{"formula": "Mg26NiO27", "sg": "Fm-3m", "xc": "r²SCAN", "remark": "the magnetic order is undecided", "net moment [μB/atom]": 0.0}
{"formula": "tetragonal Au3Sc2", "sg": "I4/mmm", "xc": "r²SCAN", "net moment [μB/atom]": 0.0}